Simulation summary

An interstitial Ni atom in m-HfO2 (charge +3, spin 1/2, about C1 symmetry, nucleus: Hf with 7 O at 2.02 to 2.23 Å and 1 Ni at 2.56 Å, 2.56 Å from the atom with the most spin) was studied in PBEsol on HSE06 geometries, where its net spin on the atom (in its Voronoi cell) equals -0.003 electrons.
Within r²SCAN on HSE06 geometries, substitutional Ta in diamond cubic Si in Fd-3m, No. 227 (charge 0, spin 1/2, about D2d symmetry, nucleus: Si with 3 Si at 2.35 Å and 1 Ta at 2.51 Å, 2.51 Å from the atom with the most spin, mean of 4 alike) is found to have a net spin on the atom (in its Voronoi cell) of 0.025 electrons.
Within r²SCAN on HSE06 geometries, the O–C complex (O_i–C_N) in beta-Si3N4 in P63/m, No. 176 (charge +2, spin 1/2, on the N site with 3 Si at a mean 1.73 Å, about C1 symmetry, nucleus: Si with 4 N at 1.71 to 1.94 Å, 2.79 Å from the atom with the most spin) is found to have a net spin on the atom (in its Voronoi cell) of 0.026 electrons.
Within HSE06, an interstitial B atom in 4H-SiC (4H polytype, charge 0, spin 1/2, about Cs symmetry, nucleus: Si with 3 C at 1.86 to 1.87 Å and 1 B at 1.87 Å, 2.88 Å from the atom with the most spin) (remark: this charge is never the stable one) is found to have a net spin on the atom (in its Voronoi cell) of 0.063 electrons, a net s spin on the atom (in its PAW sphere) of 0.015 electrons, a net p spin on the atom (in its PAW sphere) of 0.038 electrons and a net d spin on the atom (in its PAW sphere) of 0.004 electrons.
A silicon–germanium divacancy (Va_Si–Va_Ge) in zinc blende SiGe (an ordered alloy, charge -3, spin 1/2, about C1 symmetry, nucleus: Si with 4 Ge at 2.41 to 2.45 Å, 5.69 Å from the atom with the most spin) was studied in DD-PBE0 on HSE06 geometries (remark: sensitive to the k-mesh), where its net spin on the atom (in its Voronoi cell) equals 0.044 electrons.
The Ge–Ge complex (Ge_Si–Ge_Si) in alpha-quartz SiO2 (charge -1, spin 1/2, about C1 symmetry, nucleus: Ge with 4 O at 1.79 to 1.92 Å, part of the defect and with the most spin) was studied in r²SCAN on HSE06 geometries (remark: this charge is never the stable one), where its net spin on the atom (in its Voronoi cell) equals 0.398 electrons.
Ti on the Hf site in HfZrO4 in Pc, No. 7 (polar orthorhombic phase, Hf and Zr in alternate (001) planes, charge +1, spin 1/2, about C1 symmetry, nucleus: Hf with 7 O at 2.09 to 2.24 Å, 2.13 Å from the atom with the most spin) was studied in DD-PBE0 on HSE06 geometries (remark: a lower, rearranged state exists), where its net spin on the atom (in its Voronoi cell) equals -0.007 electrons.
Within DD-PBE0 on HSE06 geometries, interstitial Zr in monoclinic ZrO2 in P21/c (charge -1, spin 1/2, about C1 symmetry, nucleus: Zr with 7 O at 2.14 to 2.31 Å and 1 Zr at 2.67 Å, with the most spin) is found to have a net spin on the atom (in its Voronoi cell) of 0.296 electrons.
Within HSE06, a vacancy of O in hexagonal La2O3 in P-3m1 (charge +1, spin 1/2, on the O site with 6 La at a mean 2.73 Å, about D3d symmetry, nucleus: La with 6 O at 2.30 to 2.72 Å, with the most spin, mean of 6 alike) is found to have a net spin on the atom (in its Voronoi cell) of 0.121 electrons, a net s spin on the atom (in its PAW sphere) of 0.003 electrons, a net p spin on the atom (in its PAW sphere) of 0.009 electrons, a net d spin on the atom (in its PAW sphere) of 0.014 electrons and a net f spin on the atom (in its PAW sphere) of 0.005 electrons.
Within r²SCAN on HSE06 geometries, C on Al's site next to N on O's site in alpha-Al2O3 in R-3c (charge +1, spin 1/2, about C1 symmetry, nucleus: C with 2 O at 1.31 Å and 1 N at 1.33 Å, part of the defect, 1.33 Å from the atom with the most spin) (remark: this charge is never the stable one) is found to have a net spin on the atom (in its Voronoi cell) of 0.005 electrons.
A vacancy of Sn in rutile SnO2 in P42/mnm (charge -1, spin 1/2, about C1 symmetry, nucleus: Sn with 6 O at 1.92 to 2.25 Å, 3.0 Å from the atom with the most spin) was studied in DD-PBE0 on HSE06 geometries (remark: the state is in doubt), where its net spin on the atom (in its Voronoi cell) equals -0.002 electrons.